DFT results

r²SCAN+rVV10 gives sodium hexafluorostannate (Na2SnF6) (I4/m) a formation energy of -2.92 eV per atom.
DFT-r2SCAN gives KCs2GeF7 (P4/mbm) a formation energy of -2.95 eV per atom.
DFT-PBEsol predicts that ScRu2Si2 (Pbcm) has a formation energy of -0.86 eV per atom.
DFT-PBEsol gives Li2NiN (P6/mmm) a formation energy of -0.38 eV per atom.
r²SCAN+D4 gives AuSbTe (P3m1) a formation energy of -0.08 eV per atom.
r²SCAN+rVV10 gives AgScF4 (P21/c) a formation energy of -3.22 eV per atom.
DFT-r2SCAN gives Y2NS (R-3m) a formation energy of -2.10 eV per atom.
DFT-r2SCAN gives Co2CaGe2 (I4/mmm) a formation energy of -0.40 eV per atom.